DFT results

| crystal | space group | system | functional | remark | quadrupole coupling eQVzz/h of ²⁷Al [MHz] | net spin on the atom (in its Voronoi cell) [electrons] |
|---|---|---|---|---|---|---|
| 2H-AlN | - | pair made of Hf replacing Al and Ti replacing Al (Hf_Al–Ti_Al), charge -1, spin 3/2, about C1 symmetry, nucleus: Al with 4 N at 1.82 to 1.91 Å, 3.18 Å from the atom with the most spin | PBEsol on HSE06 geometries | the ground state is unsure | -4.16 | 0.014 |
| α-Al2O3 | R-3c | Mo interstitial (Mo_i), charge +2, spin 1, about S6 symmetry, nucleus: Al with 6 O at 1.79 to 2.13 Å, 2.3 Å from the atom with the most spin, mean of 2 alike | PBEsol on HSE06 geometries | - | -7.96 | 0.002 |